Calculations on trigonal UH₂P₂O₆ (P-3m1) with r²SCAN+rVV10 yield an electron affinity (EA) of a single layer of 3.13 eV, a layer thickness d (between outermost atomic centres) of 6.19 Å, a lattice strain on going from bulk to free-standing monolayer of -0.6 %, a centre-to-centre layer separation in the crystal of 5.17 Å and a d_min (interlayer, atom to atom) of 2.99 Å.
With r²SCAN+rVV10, we obtain for rhombohedral TaNSe (R-3m) an electron affinity (EA) of a single layer of 5.19 eV, a layer thickness d (between outermost atomic centres) of 6.24 Å, a lattice strain on going from bulk to free-standing monolayer of 0.0 %, a centre-to-centre layer separation in the crystal of 9.50 Å and a d_min (interlayer, atom to atom) of 3.83 Å.
Calculations on monoclinic TiNaI₄ (P2/m) with r²SCAN+U+rVV10 yield an electron affinity (EA) of a single layer of 4.62 eV, a net magnetic moment of the monolayer of 1 μB per formula unit, a layer thickness d (between outermost atomic centres) of 3.35 Å, a centre-to-centre layer separation in the crystal of 6.74 Å and a d_min (interlayer, atom to atom) of 4.07 Å.
Calculations on ReBr3 (R-3m) with r²SCAN+rVV10 yield an electron affinity (EA) of a single layer of 5.16 eV, a layer thickness d (between outermost atomic centres) of 7.26 Å, a lattice strain on going from bulk to free-standing monolayer of -0.5 %, a centre-to-centre layer separation in the crystal of 7.28 Å and a d_min (interlayer, atom to atom) of 3.73 Å.